Relaxed structures from a DFT study of CH3CH2O adsorbed on Ru(0001) precovered with 5.9 CH3 per nm²

They can include metastable forms and reference structures, such as a clean host or a free molecule. Learned potentials proposed many of the starting structures, and made any amorphous part.

A slab (C8H23ORu64), relaxed in rev-vdW-DF2 with the first 32 atoms held:
96
Lattice="10.8425 0 0 -5.4212 9.3898 0 0 0 25" pbc="T T F"
Ru 0 1.565 6
Ru 2.711 1.565 6
Ru 5.421 1.565 6
Ru 8.132 1.565 6
Ru -1.355 3.912 6
Ru 1.355 3.912 6
Ru 4.066 3.912 6
Ru 6.777 3.912 6
Ru -2.711 6.26 6
Ru 0 6.26 6
Ru 2.711 6.26 6
Ru 5.421 6.26 6
Ru -4.066 8.607 6
Ru -1.355 8.607 6
Ru 1.355 8.607 6
Ru 4.066 8.607 6
Ru 1.355 0.783 8.138
Ru 4.066 0.783 8.138
Ru 6.777 0.783 8.138
Ru 9.487 0.783 8.138
Ru 0 3.13 8.138
Ru 2.711 3.13 8.138
Ru 5.421 3.13 8.138
Ru 8.132 3.13 8.138
Ru -1.355 5.477 8.138
Ru 1.355 5.477 8.138
Ru 4.066 5.477 8.138
Ru 6.777 5.477 8.138
Ru -2.711 7.825 8.138
Ru 0 7.825 8.138
Ru 2.711 7.825 8.138
Ru 5.421 7.825 8.138
Ru 1.361 3.91 10.245
Ru -0.019 1.559 10.269
Ru 2.719 1.576 10.264
Ru 5.435 1.572 10.275
Ru 8.136 1.552 10.284
Ru -1.345 3.9 10.272
Ru 4.087 3.895 10.267
Ru 6.769 3.91 10.271
Ru -2.708 6.263 10.265
Ru 0.009 6.267 10.261
Ru 2.701 6.258 10.271
Ru 5.438 6.257 10.25
Ru -4.059 8.601 10.257
Ru -1.342 8.584 10.277
Ru 1.348 8.602 10.269
Ru 4.075 8.617 10.265
Ru 6.77 0.739 12.35
Ru 1.375 0.752 12.307
Ru 4.027 0.776 12.301
Ru 0.042 3.136 12.32
Ru 2.688 3.173 12.313
Ru 8.129 3.168 12.324
Ru -1.386 5.485 12.322
Ru 1.345 5.456 12.325
Ru 4.089 5.51 12.303
Ru 6.822 5.467 12.341
Ru 2.766 7.805 12.324
Ru 5.404 7.795 12.324
Ru -2.709 7.872 12.349
Ru 9.502 0.813 12.389
Ru 5.399 3.121 12.386
Ru 0.047 7.862 12.381
O 1.426 3.921 13.886
C -2.712 4.732 14.045
C 2.627 0.022 14.061
C 4.115 7.016 14.055
H 6.541 0.417 14.334
C 0.623 8.778 14.262
H -1.808 5.263 14.447
H 1.705 0.506 14.477
H 3.487 0.584 14.49
C 9.603 1.058 14.53
C 5.246 3.083 14.532
H 8.14 3.7 14.479
H 7.249 5.253 14.501
H 4.107 5.971 14.46
H 5.05 7.488 14.462
H 3.27 7.552 14.54
H -2.761 8.381 14.505
H -0.86 2.047 14.833
H 1.313 8.114 14.805
H 6.093 2.516 14.949
H 4.313 2.618 14.886
H 5.289 4.107 14.937
H -0.288 8.902 14.867
H 10.275 0.294 14.953
H 8.604 0.926 14.976
C 1.626 3.933 15.309
H 2.633 4.344 15.5
H 0.524 5.771 15.584
H 1.614 2.884 15.657
H -0.428 4.291 15.903
C 0.563 4.755 16.008
H 0.794 4.831 17.081

A slab (C8H23ORu64), relaxed in rev-vdW-DF2 with the first 32 atoms held:
96
Lattice="10.8425 0 0 -5.4212 9.3898 0 0 0 25" pbc="T T F"
Ru 0 1.565 6
Ru 2.711 1.565 6
Ru 5.421 1.565 6
Ru 8.132 1.565 6
Ru -1.355 3.912 6
Ru 1.355 3.912 6
Ru 4.066 3.912 6
Ru 6.777 3.912 6
Ru -2.711 6.26 6
Ru 0 6.26 6
Ru 2.711 6.26 6
Ru 5.421 6.26 6
Ru -4.066 8.607 6
Ru -1.355 8.607 6
Ru 1.355 8.607 6
Ru 4.066 8.607 6
Ru 1.355 0.783 8.138
Ru 4.066 0.783 8.138
Ru 6.777 0.783 8.138
Ru 9.487 0.783 8.138
Ru 0 3.13 8.138
Ru 2.711 3.13 8.138
Ru 5.421 3.13 8.138
Ru 8.132 3.13 8.138
Ru -1.355 5.477 8.138
Ru 1.355 5.477 8.138
Ru 4.066 5.477 8.138
Ru 6.777 5.477 8.138
Ru -2.711 7.825 8.138
Ru 0 7.825 8.138
Ru 2.711 7.825 8.138
Ru 5.421 7.825 8.138
Ru 0.01 1.575 10.258
Ru 2.71 1.557 10.275
Ru 5.426 1.562 10.259
Ru 8.135 1.57 10.255
Ru -1.341 3.897 10.269
Ru 1.346 3.913 10.268
Ru 4.088 3.921 10.272
Ru 6.779 3.908 10.267
Ru -2.706 6.265 10.264
Ru 0.013 6.261 10.279
Ru 2.717 6.255 10.258
Ru 5.415 6.255 10.271
Ru -4.062 8.599 10.254
Ru -1.337 8.59 10.261
Ru 1.346 8.602 10.264
Ru 4.081 8.595 10.267
Ru 1.34 0.73 12.329
Ru 4.083 0.811 12.322
Ru 6.822 0.776 12.329
Ru 9.461 0.776 12.308
Ru 2.727 3.105 12.299
Ru 5.403 3.082 12.347
Ru 8.125 3.174 12.34
Ru -1.382 5.456 12.313
Ru 1.408 5.483 12.346
Ru 6.802 5.452 12.327
Ru 5.449 7.82 12.345
Ru -2.736 7.858 12.337
Ru 2.718 7.881 12.321
Ru 0.016 3.103 12.375
Ru 4.023 5.487 12.351
Ru -0.027 7.807 12.381
C 8.159 0.038 14.039
O 2.744 5.097 14.009
C 4.186 2.205 14.095
C 8.104 4.705 14.053
C -4.103 8.619 14.079
H 1.294 0.264 14.505
H 9.06 0.537 14.478
H 7.271 0.563 14.479
H 3.313 2.724 14.535
H 5.101 2.759 14.454
C 0.151 3.078 14.518
H 8.099 3.678 14.502
H -1.838 5.221 14.47
H 7.207 5.228 14.48
C -0.21 7.704 14.526
H -3.231 8.107 14.547
H 5.825 8.102 14.48
H 2.72 8.388 14.459
H 4.255 1.197 14.566
H 1.073 2.595 14.88
H 0.148 4.117 14.884
H 0.411 6.884 14.915
H -1.24 7.531 14.872
H -0.709 2.549 14.958
H 0.138 8.65 14.97
C 2.788 5.595 15.344
H 4.909 5.991 15.324
H 2.475 6.656 15.36
H 2.045 5.025 15.934
H 4.48 4.407 16.026
C 4.174 5.46 15.95
H 4.186 5.899 16.96

A slab (C8H23ORu64), relaxed in rev-vdW-DF2 with the first 32 atoms held:
96
Lattice="10.8425 0 0 -5.4212 9.3898 0 0 0 25" pbc="T T F"
Ru 0 1.565 6
Ru 2.711 1.565 6
Ru 5.421 1.565 6
Ru 8.132 1.565 6
Ru -1.355 3.912 6
Ru 1.355 3.912 6
Ru 4.066 3.912 6
Ru 6.777 3.912 6
Ru -2.711 6.26 6
Ru 0 6.26 6
Ru 2.711 6.26 6
Ru 5.421 6.26 6
Ru -4.066 8.607 6
Ru -1.355 8.607 6
Ru 1.355 8.607 6
Ru 4.066 8.607 6
Ru 1.355 0.783 8.138
Ru 4.066 0.783 8.138
Ru 6.777 0.783 8.138
Ru 9.487 0.783 8.138
Ru 0 3.13 8.138
Ru 2.711 3.13 8.138
Ru 5.421 3.13 8.138
Ru 8.132 3.13 8.138
Ru -1.355 5.477 8.138
Ru 1.355 5.477 8.138
Ru 4.066 5.477 8.138
Ru 6.777 5.477 8.138
Ru -2.711 7.825 8.138
Ru 0 7.825 8.138
Ru 2.711 7.825 8.138
Ru 5.421 7.825 8.138
Ru 1.367 3.907 10.248
Ru 0 1.572 10.272
Ru 2.727 1.567 10.262
Ru 5.427 1.558 10.263
Ru 8.135 1.572 10.259
Ru -1.358 3.901 10.291
Ru 4.064 3.891 10.272
Ru 6.796 3.899 10.265
Ru -2.708 6.27 10.264
Ru 0.012 6.256 10.276
Ru 2.706 6.273 10.268
Ru 5.426 6.263 10.251
Ru -4.049 8.603 10.251
Ru -1.37 8.605 10.275
Ru 1.38 8.605 10.267
Ru 4.062 8.597 10.27
Ru 1.347 0.742 12.321
Ru 4.1 0.769 12.349
Ru 6.752 0.773 12.322
Ru 9.523 0.759 12.325
Ru 2.682 3.125 12.33
Ru 0.03 3.152 12.331
Ru 5.421 3.162 12.33
Ru 1.372 5.44 12.323
Ru 6.732 5.449 12.31
Ru -1.392 5.506 12.339
Ru 4.102 5.469 12.303
Ru 0.027 7.875 12.306
Ru 5.447 7.866 12.325
Ru 8.147 3.1 12.385
Ru -2.692 7.753 12.377
Ru 2.724 7.789 12.388
O 1.419 3.899 13.889
C 0.053 0.001 14.046
C 5.445 0.07 14.049
C 5.364 4.673 14.052
H -1.534 5.872 14.329
C -2.19 6.807 14.261
H 5.33 3.62 14.448
H 0.955 0.536 14.454
H 9.997 0.505 14.483
H 4.521 0.554 14.473
H 6.314 0.622 14.485
C 8.236 3.001 14.535
H 4.446 5.173 14.456
C 2.724 7.625 14.531
H 0.077 8.432 14.476
H 5.505 8.366 14.494
H 6.231 5.155 14.552
H -3.109 6.529 14.801
H 7.391 2.42 14.937
H 9.168 2.534 14.888
H 1.873 7.024 14.887
H 3.648 7.169 14.919
H -1.639 7.538 14.869
H 8.183 4.018 14.954
H 2.638 8.637 14.96
C 1.618 3.85 15.313
H 2.6 4.309 15.527
H 1.668 2.785 15.603
H 0.459 5.624 15.748
H -0.461 4.098 15.873
C 0.513 4.57 16.057
H 0.715 4.54 17.138

A slab (C8H23ORu64), relaxed in rev-vdW-DF2 with the first 32 atoms held:
96
Lattice="10.8425 0 0 -5.4212 9.3898 0 0 0 25" pbc="T T F"
Ru 0 1.565 6
Ru 2.711 1.565 6
Ru 5.421 1.565 6
Ru 8.132 1.565 6
Ru -1.355 3.912 6
Ru 1.355 3.912 6
Ru 4.066 3.912 6
Ru 6.777 3.912 6
Ru -2.711 6.26 6
Ru 0 6.26 6
Ru 2.711 6.26 6
Ru 5.421 6.26 6
Ru -4.066 8.607 6
Ru -1.355 8.607 6
Ru 1.355 8.607 6
Ru 4.066 8.607 6
Ru 1.355 0.783 8.138
Ru 4.066 0.783 8.138
Ru 6.777 0.783 8.138
Ru 9.487 0.783 8.138
Ru 0 3.13 8.138
Ru 2.711 3.13 8.138
Ru 5.421 3.13 8.138
Ru 8.132 3.13 8.138
Ru -1.355 5.477 8.138
Ru 1.355 5.477 8.138
Ru 4.066 5.477 8.138
Ru 6.777 5.477 8.138
Ru -2.711 7.825 8.138
Ru 0 7.825 8.138
Ru 2.711 7.825 8.138
Ru 5.421 7.825 8.138
Ru 4.062 8.614 10.248
Ru 5.416 1.549 10.269
Ru 8.145 1.546 10.277
Ru -0.001 1.556 10.266
Ru 2.723 1.551 10.293
Ru -1.348 3.92 10.261
Ru 1.366 3.907 10.268
Ru 4.066 3.917 10.264
Ru 6.785 3.912 10.253
Ru -2.689 6.246 10.268
Ru 5.412 6.247 10.263
Ru -0.009 6.253 10.27
Ru 2.734 6.255 10.27
Ru -4.056 8.617 10.258
Ru -1.352 8.614 10.258
Ru 1.361 8.606 10.263
Ru 6.794 0.82 12.337
Ru 2.708 3.127 12.319
Ru 5.456 3.109 12.317
Ru 8.107 3.112 12.315
Ru 0.014 3.154 12.297
Ru 1.363 5.518 12.325
Ru 6.778 5.517 12.322
Ru -2.742 7.801 12.316
Ru 0.034 7.815 12.327
Ru 2.681 7.814 12.334
Ru 5.443 7.782 12.296
Ru 1.295 0.822 12.371
Ru 4.051 0.755 12.38
Ru 9.546 0.764 12.352
Ru -1.358 5.447 12.395
Ru 4.063 5.41 12.383
C 6.824 2.345 14.049
C 1.367 7.111 14.042
C 6.733 7.075 14.037
O -0.049 0.706 14.097
H -0.22 2.777 14.446
H -3.214 7.609 14.449
C 3.971 0.731 14.526
H 6.842 1.303 14.469
H 5.926 2.836 14.494
H 7.717 2.86 14.485
C 3.96 5.042 14.5
C -1.362 5.37 14.547
H 1.383 6.082 14.478
H 6.742 6.059 14.5
H 0.473 7.622 14.48
H 2.264 7.645 14.463
H 5.84 7.606 14.455
H 3.174 4.326 14.803
H 3.084 0.207 14.906
H 4.868 0.234 14.928
H 3.949 1.764 14.911
H 4.918 4.68 14.904
H -2.233 4.825 14.941
H -0.453 4.885 14.934
H -1.395 6.398 14.94
C -0.22 1.794 15.001
H 3.735 6.011 14.975
H 9.618 1.708 15.457
H 1.842 2.03 15.604
C 0.862 1.834 16.059
H 0.91 0.874 16.596
H 0.645 2.632 16.786
